Calculated properties

| crystal | space group | case | method | result |
|---|---|---|---|---|
| Sn3PtBa(100) surface | I4mm, No. 107 | - | r2SCAN | surface energy γ 0.62 J/m² |
| KGdC2O6(001) surface | Pmc2_1, No. 26 | - | r2SCAN | surface energy γ 0.50 J/m² |
| Pt2NiGe | Fmmm | (111) surface, no spin | r2SCAN | surface energy γ 1.47 J/m² |
| ZnK2Ge2O6 | C222_1, No. 20 | - | HSE06 | theoretical VBM–CBM gap 4.81 eV |
| GeSi3 | P-4m2 | interstitial Cd | r2SCAN | binding energy for single-Cd insertion -3.73 eV; change in cell volume induced by one extra cadmium atom 19.1 Å³; total magnetic moment of the cell with one extra Cd atom relative to the pristine cell 0.00 μB |
| ScMg2Au3 | P-3m1 | (10-14) surface | r2SCAN | surface energy γ 1.04 J/m² |
| SnHgRb2Te4(301) surface | I-42m, No. 121 | - | r2SCAN | surface energy γ 0.25 J/m² |
| ReNbSi | P-62m, No. 189 | - | r2SCAN | bulk modulus B_0 262 GPa |